DFT results

Crystal, Case, Method, net Bader charge on As in the ground state [e], Change in As Bader charge relative to the perfect crystal [e]
GaAs, "Be_Ga-Si_Ga pair, charge 0, atom: As with 1 Be at 2.34 Å, 1 Si at 2.39 Å and 2 Ga at 2.48 Å, 2.3 Å from the defect", r2SCAN, -0.94, -0.27